DFT results

We ran DFT (LDA) on MgZn2S2Se [Imm2] and found that its theoretical energy gap is 1.85 eV.